We ran r²SCAN on rhombohedral InCrO$_3$ (R$\bar{3}$) and found that its formation energy is -2.09 eV per atom.
We ran GGA-PBEsol on orthorhombic V$_5$Si$_2$P$_2$ (Cmce) and found that its V/N is 12.8 Å³/atom.
When a tetragonal PrOs$_4$B$_4$(130) slab (P4$_2$/n) is calculated with r²SCAN, the work function is 4.72 eV.
We ran r2SCAN+rVV10 on KLiC2 (Pnma) and found that its shear modulus G is 12 GPa and its Young's modulus is 32 GPa.
We ran r2SCAN+rVV10 on a (212) slab of triclinic (NO)(B$_2$F$_7$) (P1) (remark: perhaps lowered by a distortion) and found that its surface energy γ is 0.20 J/m^2.
When LuCrO3 (Pnma) is calculated with r2SCAN+U, the magnetic moment per atom is 0.00 Bohr magnetons per atom.
We ran HSE on monoclinic KAgV$_2$Te$_2$O$_{12}$ (Cc) (temperature: 300) and found that its κ$_L$ along the highest-κ$_L$ direction (BTE, HSE06, 300 K) is 1.30 W/mK, its isotropic average of κ$_l$ at 300 K in the absence of isotopic disorder (HSE06 Boltzmann transport calculation) is 1.21 W/mK, its four-phonon scattering rate normalized to the total rate for heat-carrying phonons at 300 K (BTE at the HSE06 level) is 14.4 %, its Λ at κ$_{cum}$/κ$_L$ = 0.5 (HSE06 phonon BTE, 300 K) is 1.2 nm, its κ$_{ph}$(300 K) along a from HSE06 Boltzmann transport calculations is 1.04 W/mK and its b-axis lattice thermal conductivity at 300 K (HSE06, phonon BTE) is 1.30 W/mK.
When Cs3MgTiBr9 (P6322) (wavelength: 589) is calculated with HSE06 with independent particles, the HSE06 absorption coefficient at 589 nm is 0 per μm, the electronic dielectric constant ε$_∞$ (HSE06, IPA) is 3.57 and the Abbe value based on the HSE06 electronic structure is 8.1.
We ran r2SCAN+rVV10 on monoclinic SbOCl (P2$_1$/c) and found that its calculated band gap is 3.50 eV.
When cubic Fe$_2$CoPd (Fm$\bar{3}$m) is calculated with r²SCAN, the formation energy is -0.01 eV per atom.
We ran r²SCAN on K3AgAu3 (Cmcm) and found that its width of the energy window where the principal components of Re ε differ in sign is 0.48 eV, its C* is 3, its L* colour parameter is 69, its a* value is 2, its b* value is -1 and its smallest principal value of ħω_p is 2.40 eV.
We ran r²SCAN on GeTe2 (Fdd2) and found that its max. principal κ$_L$ (300 K, BTE, r2SCAN) is 0.27 W/mK.
When monoclinic Lu$_2$Cu$_3$FeO$_6$ (C2/m) (temperature: 300, grain: 50) is calculated with HSE, the four-phonon scattering rate normalized to the total rate for heat-carrying phonons at 300 K (BTE at the HSE06 level) is 13.3 %, the Λ at κ$_{cum}$/κ$_L$ = 0.5 (HSE06 phonon BTE, 300 K) is 204.9 nm and the fraction of bulk lattice thermal conductivity retained at a grain size of 50 nm at 300 K (HSE06) is 32 %.
We ran phonons at Γ and the response to a field (r2SCAN) on Ba4BiNSe (I4mm) (temperature: 600, bands: hse06, carriers: holes, doping: 19) and found that its low-frequency dielectric constant used as input to AMSET is 29.9 and its effective PO phonon energy ħω_PO is 22 meV.
When cubic Na$_6$Fe$_3$(PO$_4$)$_4$ (I$\bar{4}$3d) is calculated with HSE06, on the structure from r2SCAN+U, of the electrons alone, at long wavelengths, the RI is 1.560 and the refractive index anisotropy (Δn) is 0.000.
We ran r²SCAN on an orthorhombic TlAgS(100) slab (Pnma) and found that its valence band maximum below the vacuum level is 3.91 eV.